Calculated properties

## BiSbTe3 in P2/m, monoclinic, Nb substituting for Bi (NbBi), ordered alloy
DD-RSH-CAM results
Nb–Te nearest-neighbour bond length for charge -1: 2.86 angstrom
distance of the Nb atom from the lattice site, charge -1: 0.21 angstrom